We ran r2SCAN+rVV10//rev-vdW-DF2 on the reaction Ru(EtCp)(dmpd)* → Ru(dmpd)* + (EtCp)* on Ru(0001) precovered with 7.5 NH per nm² (1.59 nm² cell, dmpd: 2,4-dimethylpentadienyl) (remark: the same calculation in rev-vdW-DF2 missed its lab check on clean surfaces' barriers; the layer has a lower arrangement that the search missed; DFT didn't follow the whole path; it binds differently on the clean surface; the clean surface's value is doubtful) and found that its energy of the transition state less that on the clean surface, both relative to the gas is 1.66 eV.